Simulation summary

Crystal & Space group & System & Theory & Remark & Result \\
\hline
wurtzite zinc(II) oxide & P6$_3$mc & Au$_\text{Zn}$ defect, charge 0, spin 1/2, about Cs symmetry, nucleus: O with 3 Zn at 1.94 to 2.02 Å and 1 Au at 2.04 Å, 2.04 Å from the atom with the most spin, mean of 2 alike & DFT-HSE06 & - & isotropic hyperfine interaction with the oxygen-17 nucleus -11.3 MHz; ¹⁷O anisotropic HFCC A$_{aniso}$ (A∥ = A$_{iso}$ + 2A_aniso) -15.9 MHz; e²qQ/h for ¹⁷O -3.42 MHz; η$_{EFG}$ 0.35; local spin population from Voronoi analysis 0.089 electrons; s-orbital spin population in the atom's PAW sphere 0.002 electrons \\
α-quartz silicon dioxide & - & C$_\text{i}$ defect, charge +1, spin 1/2, about C1 symmetry, nucleus: O with 2 Si at 1.58 to 1.63 Å, 3.67 Å from the atom with the most spin & PBEsol on HSE06 geometries & a lower, rearranged state exists & isotropic hyperfine interaction with the oxygen-17 nucleus -13.4 MHz; ¹⁷O anisotropic HFCC A$_{aniso}$ (A∥ = A$_{iso}$ + 2A_aniso) -3.70 MHz; e²qQ/h for ¹⁷O -4.48 MHz; local spin population from Voronoi analysis 0.021 electrons \\